{"compound": "tetragonal Cu₆NbTe₈W", "space_group": "P4̄m2, tetragonal", "system": "neutral copper-on-tellurium antisite (next to 3 Cu and 1 W), 32-atom host supercell, chemical potentials taken from the elemental phases", "method": "DFT (r2SCAN)", "formation energy [eV]": 2.78}
{"compound": "tetragonal Au₃Pt₁₂V", "space_group": "P4/mmm, tetragonal", "system": "neutral interstitial oxygen atom, 32-atom host supercell, chemical potentials taken from the elemental phases", "method": "DFT (PBEsol)", "formation energy [eV]": 3.19}
{"compound": "orthorhombic InN₄ScY₂", "space_group": "Cmmm, orthorhombic", "system": "neutral nitrogen vacancy defect (next to 1 In, 1 Sc and 4 Y), 32-atom host supercell, chemical potentials taken from the elemental phases", "method": "SCAN+rVV10", "remark": "doubtful: it includes the strain energy of another functional's geometry", "formation energy [eV]": 3.62}
{"compound": "monoclinic Si₆Sn", "space_group": "C2/m, monoclinic", "system": "neutral interstitial lithium atom, in the tin-rich limit, using a cell of 42 atoms", "method": "optB88-vdW", "remark": "doubtful: it includes the strain energy of another functional's geometry", "formation energy [eV]": 0.22}
{"compound": "MgMnO2", "space_group": "C2/m", "system": "neutral Li interstitial, 32-atom cell, from the pure elements", "method": "hybrid DFT (HSE06)", "remark": "doubtful: it includes the strain energy of another functional's geometry", "formation energy [eV]": 4.01}
{"compound": "orthorhombic Al₂CuIr", "space_group": "Cmme, orthorhombic", "system": "neutral aluminum vacancy defect (14-fold site), 32-atom host supercell, chemical potentials taken from the elemental phases", "method": "r2SCAN+rVV10", "formation energy [eV]": 2.98}
{"compound": "rhombohedral Al₂NiRu₄Ti", "space_group": "R3̄m, rhombohedral", "system": "neutral ruthenium vacancy defect (14-fold site), 32-atom host supercell, chemical potentials taken from the elemental phases", "method": "DFT (PBEsol)", "formation energy [eV]": 1.95}
{"compound": "rhombohedral Co₁₂Nb₂TaTi", "space_group": "R3m, rhombohedral", "system": "neutral titanium-on-cobalt antisite (next to 8 Co, 3 Nb and 1 Ti), 48-atom host supercell, chemical potentials taken from the elemental phases", "method": "DFT (PBEsol)", "remark": "doubtful: the cells may differ in a second way, such as a distortion that only some of them made, so their differences needn't come from the stated change", "formation energy [eV]": 0.41}